Crystal	Functional	Remark	Reaction threshold energy from thermochemistry at 0 K [eV]
dissociative electron attachment to gas-phase TaF4(NiPr2) yielding F⁻ and TaF3(NiPr2)	PBE0-D3(BJ)//ωB97X-D3(BJ)	not checked against measurements	2.64
gas-phase dissociative ionization e⁻ + MnCp(C2H4)(CO)2 → MnCp(CO)2⁺ + C2H4 + 2 e⁻	r2SCAN-D4//ωB97X-D3(BJ)	not checked against measurements; the double hybrid and the other functionals disagree; a ground state's spin is unsure	8.60